First-principles data

Within r²SCAN+rVV10, w-GaN with 16.7% Sc on the cation sublattice, ordered as complete columns parallel to c (monodomain state, Ga40Sc8N48 cell at its equilibrium lattice parameters) (remark: this method missed its lab check) is found to have a piezoelectric constant d33 of 5.5 pm/V, a piezoelectric constant d31 of -2.4 pm/V, a piezoelectric constant d15 of -3.4 pm/V and a piezoelectric constant d33,f of a clamped film (along c) of 3.78 pm/V.

Within transition-state theory with Eckart tunneling on PBE0-D3(BJ)//ωB97X-D3(BJ), the gas-phase oxidative addition Pt(CH3)2(cod) + H2 → PtH2(CH3)2(cod) (cod: 1,5-cyclooctadiene) (remark: the same calculation in ωB97M-V missed its lab check on rates; may be far slower at low pressure) is found to have a log10 of the rate constant in cm³ molecule⁻¹ s⁻¹ (100 °C, high-pressure limit) of -26.4, a log10 of the rate constant in cm³ molecule⁻¹ s⁻¹ (200 °C, high-pressure limit) of -23.5, a log10 of the rate constant in cm³ molecule⁻¹ s⁻¹ (300 °C, high-pressure limit) of -21.5 and a log10 of the rate constant in cm³ molecule⁻¹ s⁻¹ (400 °C, high-pressure limit) of -20.1.

Within r²SCAN + a Boltzmann size-effect model, LuGa3 (space group Pm-3m) (J ∥ [10-1] on (111), single crystal, Fuchs-Sondheimer-type diffuse surfaces with p = 0) (remark: not checked against measurements; its bulk resistivity comes from a calculation that missed its lab check) is found to have a square-wire resistivity at 295 K (5 nm wide) of 28.6 μΩ cm, a square-wire resistivity at 295 K (10 nm wide) of 20.7 μΩ cm and a square-wire resistivity at 295 K (20 nm wide) of 16.5 μΩ cm.

Within rev-vdW-DF2, the splitting of an AlI adsorbate into aluminum and iodine adatoms on the Al3Ta(110) face terminated by its aluminum layer (remark: this method missed its lab check; the surface itself rearranges; the saddle has no imaginary mode on a rigid slab) is found to have an activation barrier from the adsorbed reactant of 0.11 eV.

the reaction Ta(NH2)Br3* → TaBr3* + NH2* on N-terminated ε-TaN(10-11) was studied in harmonic transition-state theory on RPBE//rev-vdW-DF2 (remark: an earlier saddle may be higher; further bonds break past the saddle), where its log10 of the forward rate constant in s⁻¹ (200 °C) equals 8.8, its log10 of the forward rate constant in s⁻¹ (300 °C) equals 9.6, its log10 of the forward rate constant in s⁻¹ (400 °C) equals 10.2 and its log10 of the backward rate constant in s⁻¹ (300 °C, per site at unit coverages) equals 5.2.

Within HSE06 + transition-state theory with r²SCAN prefactors, H_i in low-density a-InGaZnO4 (ρ = 4.75 g/cm³) (168-atom supercell, sample 8) (remark: a learned potential made the glass; the activation energy is too high, to judge by measurements) is found to have a log10 of the defect's diffusivity in cm²/s (charge +1, at 100 °C) of -26.4, a log10 of the defect's diffusivity in cm²/s (charge +1, at 200 °C) of -21.3, a log10 of the defect's diffusivity in cm²/s (charge +1, at 300 °C) of -17.9 and a log10 of the defect's diffusivity in cm²/s (charge +1, at 400 °C) of -15.6.

Within r²SCAN+rVV10, hydroxylated β-Ga2O3(010), with 5.8 terminal OH and 5.8 bridging OH per nm², after replacing 5.8 OH per nm² by Br (1.37 nm² cell) is found to have a shift of the vacuum level from the unmodified surface (against the potential deep in the slab) of 1.15 eV.

the gas-phase ion-pair formation e⁻ + nHexNH2 → NH2CH2CH2CH2CH2⁺ (rearranged) + C2H5⁻ + e⁻ (parent molecule: hexylamine) was studied in r²SCAN-D4//ωB97X-D3(BJ) (remark: not checked against measurements), where its thermochemical threshold energy at 0 K equals 9.02 eV.

the gas-phase dissociative ionization e⁻ + TeCl(OMe) → TeCl⁺ + OCH3 + 2 e⁻ was studied in CCSD(T)//ωB97X-D3(BJ) (remark: not checked against measurements), where its thermochemical threshold energy at 0 K equals 11.15 eV.

Within rev-vdW-DF2, an antiparallel bilayer of Bi2Se3 on InSe in AbbA BaCbA stacking (stacking sequence read from the bottom up, capital letters denote anions, lattice-matched by strain) (remark: not checked against measurements) is found to have an electrostatic potential step (vacuum above minus below) of 19.3 mV, an interlayer shear mode of rigid layers of 10.1 cm-1 and an interlayer breathing mode of rigid layers of 22.0 cm-1.

Within r²SCAN-D4//ωB97X-D3(BJ), the gas-phase ion-pair formation e⁻ + TaF4(NHtBu) → TaF3(NHtBu)⁺ + F⁻ + e⁻ (remark: not checked against measurements) is found to have a thermochemical threshold energy at 0 K of 9.08 eV.

Within r²SCAN+rVV10, the reaction Si-O + NH3 → Si-NH2 + H-O of one molecule with one Si-O bond in low-k organosilicate glass (SiCOH) with a 1:1 CH3:Si ratio (Si22C22O33H66 supercell) (at a typical Si–O–Si linkage of 148°, breaking bond 1.63 Å, target Si bonded to 3 O and 1 C, leaving O to 2 Si) (remark: barely checked against measurements; the glass is a bond-switching model; probably about 0.2 eV too low, to judge by coupled cluster on molecules) is found to have a transition-state energy (relative to the free gas and the empty glass) of 1.57 eV and an activation barrier (from the molecule's lowest state beside the bond) of 1.64 eV.

Within RPBE//r²SCAN+rVV10, the reaction Zr* + F* + CH3OH(g) → Zr(OCH3)* + HF(g) at a top Zr atom (originally bonded to 6 F) on β-phase ZrF4(100) (simulation cell with a 1.54 nm² cross-section parallel to the surface) (remark: not checked against measurements) is found to have a reaction energy of the ligand's uptake of 0.14 eV.

Cl substituting for Co at the coincidence interface of Si-terminated CoSi2(111) with Ti(0001) (1 solute per 0.86 nm², 7:12 surface unit cell match, twist angle 10.9°, Ti strain -2.2% and -2.2%) was studied in DFT (PBEsol) (remark: the same calculation in r2SCAN missed its lab check; an idealized interface, with no sites tried inside the Ti; the partner has distorted; the fracture surfaces are metastable; a lower, rearranged form isn't counted; the interface was relaxed in a higher electronic state; the conductor would break within itself first), where its Rice-Wang change in the work of separation per solute atom (negative if embrittling) (solute on the CoSi2 fracture surface) equals -2.81 eV.

The Pt interstitial in beta-Si3N4 was studied in HSE06 hybrid DFT (remark: a lower state may be missing; spin-orbit coupling matters here, and is left out; less sure for a partly filled d or f shell; the host's gap may be too narrow; this method missed its lab check), where its transition level above valence band (+2/+1) equals 0.90 eV, its transition level below conduction band (+2/+1) equals 4.87 eV, its transition level above valence band (+1/0) equals 1.85 eV, its transition level below conduction band (+1/0) equals 3.92 eV, its transition level above valence band (0/-2) equals 4.12 eV and its transition level below conduction band (0/-2) equals 1.64 eV.

Within transition-state theory on rev-vdW-DF2//r²SCAN+rVV10, the reaction O-H* + HfCl4 → O-HfCl3* + HCl at a full inhibitor layer of trimethoxy(phenyl)silane (bound by SiPh(OMe)3 + H* → SiC8H11O2* + CH4O; 2.1 per nm²), less one molecule per cell, on amorphous SiO2 with 4.1 OH per nm² (1.45 nm² cell, gas at 10 Pa) (remark: not checked against measurements; one patch of a glass that a learned potential made; the reference layer relaxed to a lower form; the slab has a lower form; with estimated vibrations) is found to have a log10 of the net rate per site in s⁻¹, ignoring competing reactions (150 °C) of 4.1, a log10 of the net rate per site in s⁻¹, ignoring competing reactions (250 °C) of 4.0 and a log10 of the net rate per site in s⁻¹, ignoring competing reactions (350 °C) of 3.6.